Calculated properties

cobalt disilicide (CoSi2) [Fm-3m], vacancy-mediated migration of palladium, Pd substituting for Si together with an Si vacancy as the initial state, whose lowest-energy solute-vacancy complex places Pd on an Co site by PBEsol on r²SCAN geometries (remark: the same calculation in r2SCAN missed its lab check; a structure wasn't relaxed in its final electronic state; an upper bound) => Ea for diffusion at constant cv 0.93 eV
MoC [P-6m2], V migration by the vacancy mechanism, on Mo's site, paired with a vacancy of Mo by r²SCAN (remark: this method missed its lab check) => Ea for diffusion at constant cv 2.73 eV
OsAl [Pm-3m], Sn migration by the vacancy mechanism, on Al's site, paired with a vacancy of Al by PBEsol on r²SCAN geometries (remark: the same calculation in r2SCAN missed its lab check; an upper bound) => Ea for diffusion at constant cv 3.62 eV